Calculations on zinc-blende AgI (110)/cubic Ge (110) with r2SCAN+rVV10 yield a work of separation of 0.751 J m-2, a shortest distance across the interface of 2.57 Å and an interfacial dipole of 0.518 eV.

Calculations on triclinic Nb2Se9 (010)/cubic AlAs (110) with r2SCAN+rVV10 yield a work of separation of 0.632 J m-2, a shortest distance across the interface of 2.42 Å and an interfacial dipole of 0.123 eV.

Calculations on P6/mmm TaB2(10-12) on Fm-3m TaC(100) with r2SCAN+rVV10 yield a work of separation of 3.34 J m-2, a shortest distance across the interface of 1.76 Å and a contact potential difference Φ(TaB2) − Φ(TaC) of 0.420 eV.

Calculations on cubic BaMoO3 (100)/rhombohedral CuAlO2 (01-12) with r2SCAN+rVV10 (remark: this method failed a lab check: work of separation) yield a work of separation of 1.77 J m-2.

With r2SCAN+rVV10, we obtain for cubic Ca (100)/CuAu-type NbIr (110) a work of separation of 2.35 J m-2, a shortest distance across the interface of 2.77 Å and a contact potential difference Φ(Ca) − Φ(NbIr) of -1.82 eV.

With r2SCAN+rVV10, we obtain for Fdd2 Y3Ge5(010) on I4/mmm TiAl3(112) a work of separation of 1.87 J m-2, a shortest distance across the interface of 2.61 Å and a contact potential difference Φ(Y3Ge5) − Φ(TiAl3) of -0.393 eV.

With r2SCAN+rVV10, we obtain for cubic Nb3Pt (111)/hexagonal Ru (0001) a work of separation of 4.88 J m-2, a shortest distance across the interface of 2.46 Å and a contact potential difference Φ(Nb3Pt) − Φ(Ru) of -1.23 eV.

With r2SCAN+rVV10, we obtain for bct In (101)/tetragonal Ni3P (100), coincidence cell 4 a work of separation of 2.37 J m-2, a shortest distance across the interface of 2.59 Å and a contact potential difference Φ(In) − Φ(Ni3P) of -0.801 eV.

With r2SCAN+rVV10, we obtain for fcc Cu (111)/orthorhombic Ba2PdF6 (111), coincidence cell 2 (remark: this method failed a lab check: work of separation) a work of separation of 0.345 J m-2.

Calculations on cubic ZrN (100)/tetragonal CuAl2 (110) with r2SCAN+rVV10 yield a work of separation of 1.73 J m-2, a shortest distance across the interface of 1.98 Å and a contact potential difference Φ(ZrN) − Φ(CuAl2) of -2.21 eV.

Calculations on P63/mmc Ta4AlC3(0001) on P4/ncc Sr3SiO5(110) with r2SCAN+rVV10 (remark: this method failed a lab check: work of separation) yield a work of separation of 1.32 J m-2.

With r2SCAN+rVV10, we obtain for Fm-3m Rb2S(111) on R-3c Al2O3(0001) a work of separation of 0.947 J m-2, a shortest distance across the interface of 2.33 Å and an interfacial dipole of -2.01 eV.

With r2SCAN+rVV10, we obtain for post-perovskite CaPtO3 (010)/monoclinic La2SiO5 (10-1) a work of separation of 1.46 J m-2, a shortest distance across the interface of 2.23 Å and an interfacial dipole of -2.54 eV.

With r2SCAN+rVV10, we obtain for Fm-3m Co(100) on Fm-3m NdS(100) a work of separation of 1.79 J m-2, a shortest distance across the interface of 2.57 Å and a contact potential difference Φ(Co) − Φ(NdS) of 1.94 eV.

With r2SCAN+rVV10, we obtain for face-centered cubic Pd (110)/rhombohedral SrCN2 (01-12) (remark: this method failed a lab check: work of separation) a work of separation of 1.43 J m-2.

With r2SCAN+rVV10, we obtain for hexagonal TaSi2 (0001)/TaN (10-10) (P-6m2) a work of separation of 2.68 J m-2, a shortest distance across the interface of 1.82 Å and a contact potential difference Φ(TaSi2) − Φ(TaN) of -0.964 eV.